rock-salt SrTe (Fm-3m) | PET-OMat-S (machine-learned potential) | longitudinal speed of sound in a polycrystal: 3.591 km/s | transverse speed of sound in a polycrystal: 2.072 km/s | elastic Debye temperature: 203.7 K
Ni2ZnPb (Fm-3m) | PET-OMat-S (machine-learned potential) | longitudinal speed of sound in a polycrystal: 3.482 km/s | transverse speed of sound in a polycrystal: 1.216 km/s | elastic Debye temperature: 167.4 K
TaCd3 (Pm-3m) | PET-OMat-S (machine-learned potential) | longitudinal speed of sound in a polycrystal: 3.866 km/s | transverse speed of sound in a polycrystal: 2.074 km/s | elastic Debye temperature: 254.3 K
L12-ordered Fe3Pt | EAM (force field) | longitudinal speed of sound in a polycrystal: 4.051 km/s | transverse speed of sound in a polycrystal: 1.690 km/s | elastic Debye temperature: 249.0 K
Co3TlN (Pm-3m) | PET-OMat-S (machine-learned potential) | longitudinal speed of sound in a polycrystal: 5.031 km/s | transverse speed of sound in a polycrystal: 2.606 km/s | elastic Debye temperature: 381.8 K
LiIn3 (Pm-3m) | PET-OMAD-S (machine-learned potential) | longitudinal speed of sound in a polycrystal: 2.996 km/s | transverse speed of sound in a polycrystal: 1.474 km/s | elastic Debye temperature: 174.9 K
diamond cubic Si (Fd-3m) | GFN1-xTB (tight binding) | longitudinal speed of sound in a polycrystal: 8.319 km/s | transverse speed of sound in a polycrystal: 4.712 km/s | elastic Debye temperature: 556.9 K [experiment: longitudinal speed of sound = 9 km/s (anisotropic), transverse speed of sound = 5.32 km/s (298 K, quasi-isotropic), Debye temperature = 640 K]
antiperovskite La3PbC | PET-MAD-S 1.6 (machine-learned potential) | longitudinal speed of sound in a polycrystal: 3.965 km/s | transverse speed of sound in a polycrystal: 2.301 km/s | elastic Debye temperature: 249.9 K
L12 NiAu3 | AM05 | longitudinal speed of sound in a polycrystal: 3.590 km/s | transverse speed of sound in a polycrystal: 1.372 km/s | elastic Debye temperature: 186.6 K
B1 AgBr, NaCl-type starting structure | PET-OMAD-S (machine-learned potential) | longitudinal speed of sound in a polycrystal: 3.045 km/s | transverse speed of sound in a polycrystal: 1.172 km/s | elastic Debye temperature: 139.4 K [experiment: longitudinal speed of sound = 3.06 km/s (low temperature, LA phonon velocity near zone centre), Debye temperature = 144 K (298 K, calorimetric, room temperature fit)]
AgMo7 (Im-3m) | SevenNet-0 (machine-learned potential) | longitudinal speed of sound in a polycrystal: 5.088 km/s | transverse speed of sound in a polycrystal: 1.773 km/s | elastic Debye temperature: 238.1 K
AlMoCo4 (F-43m) | EAM (force field) | longitudinal speed of sound in a polycrystal: 5.442 km/s | transverse speed of sound in a polycrystal: 2.816 km/s | elastic Debye temperature: 396.6 K